formula & space group & system & method & remark & result \\
\hline
Ag3AuZn2O8 & P-1 & - & optB88-vdW & - & hole mass (harmonic mean over directions) 2.664 m_e \\
SrMgBi₄O₈ & Cm, monoclinic & - & TASK & doubtful & hole mass (harmonic mean over directions) 1.593 m_e \\
Ti₂RuNiBi₂ & I4̄2d, tetragonal & - & DFT (PBEsol) & - & hole mass (harmonic mean over directions) 0.714 m_e; shear modulus (Hill average) 49.95 GPa; Young's modulus (Hill average) 133.1 GPa; elastic constant C11 209.2 GPa; elastic constant C12 94.20 GPa \\
PbZrSi₂O₇ & C2, monoclinic & - & DFT (PBEsol) & doubtful & hole mass (harmonic mean over directions) 1.888 m_e \\
PbCdTe₂ & P3m1, trigonal & - & DFT (PBEsol) & doubtful & hole mass (harmonic mean over directions) 0.429 m_e \\
NaLiZnTe₂ & P3m1, trigonal & - & DFT (r2SCAN) & - & hole mass (harmonic mean over directions) 0.460 m_e \\
Mg4Sn3GeAs8 & P1 & - & DFT (PBEsol) & - & hole mass (harmonic mean over directions) 0.172 m_e \\
YOCl & Pmmn, orthorhombic & - & rev-vdW-DF2 & - & hole mass (harmonic mean over directions) 1.805 m_e \\
GaBN₂ & R3m, rhombohedral & - & SCAN & - & hole mass (harmonic mean over directions) 0.558 m_e \\
C₁₀H₇Sb₃ & P1̄, triclinic & - & rVV10 & doubtful & hole mass (harmonic mean over directions) 0.717 m_e \\
Ag2ZnSiTe4 & I-4 & on the lattice of Na2ZnSiTe4 & DFT (r2SCAN) & - & hole mass (harmonic mean over directions) 0.228 m_e \\
PbZn₃SeTe₃ & Amm2, orthorhombic & - & DFT (r2SCAN) & - & hole mass (harmonic mean over directions) 0.484 m_e \\
Al₇N₂P₅ & I4̄m2, tetragonal & - & AM05 & - & hole mass (harmonic mean over directions) 0.370 m_e \\
C₇H₅IO₂ & P2₁, monoclinic & external pressure of 1.5 GPa & r2SCAN+rVV10+SOC & - & hole mass (harmonic mean over directions) 1.426 m_e \\
Bi₂GeO₅ & Cmc2₁, orthorhombic & +1% biaxial strain parallel to (100) & DFT (r2SCAN) & - & hole mass (harmonic mean over directions) 1.503 m_e; energy relative to the unstrained cell 0.713 meV/atom; mean in-plane stress, positive in tension 1.053 GPa \\
RbCdInCl₆ & P312, trigonal & - & hybrid DFT (HSE06) & doubtful & hole mass (harmonic mean over directions) 6.334 m_e \\
CaSn₂S₃ & I4/mmm, tetragonal & - & WC & doubtful: the gap is so narrow that the bands may be inverted & hole mass (harmonic mean over directions) 0.069 m_e \\
KGaGeO₄ & I4̄, tetragonal & -3% uniaxial deformation along [110], cell otherwise fixed & DFT (PBEsol) & doubtful & hole mass (harmonic mean over directions) 3.879 m_e \\
Ti3Pt2NiSi3 & P3m1 & +2% uniaxial strain along [11-20] & DFT (r2SCAN) & doubtful & hole mass (harmonic mean over directions) 0.910 m_e \\
CsRbLi2GeO4 & P-1 & - & mBJ & doubtful & hole mass (harmonic mean over directions) 5.657 m_e \\
Ti₃Si₄C₇ & R3m, rhombohedral & +2.4% biaxial strain parallel to (0001) & DFT (r2SCAN) & - & hole mass (harmonic mean over directions) 2.830 m_e; energy relative to the unstrained cell 17.29 meV/atom; mean in-plane stress, positive in tension 9.742 GPa \\
C₄H₆AuF₆N₂P & Pa3̄, cubic & uniaxial [110] strain of -2% & r2SCAN+D3(BJ) & doubtful & hole mass (harmonic mean over directions) 4.883 m_e \\
CdClI & P2₁/m, monoclinic & uniaxial [001] strain of +2.4% & r2SCAN+D3(BJ) & - & hole mass (harmonic mean over directions) 0.701 m_e; energy relative to the unstrained cell 1.976 meV/atom; uniaxial stress, positive in tension 0.898 GPa \\
Ga₄GeSb₂Se & I4̄2m, tetragonal & - & DFT (r2SCAN) & - & hole mass (harmonic mean over directions) 0.070 m_e; shear modulus (Hill average) 34.39 GPa; Young's modulus (Hill average) 85.42 GPa; elastic constant C11 87.18 GPa; elastic constant C12 39.92 GPa \\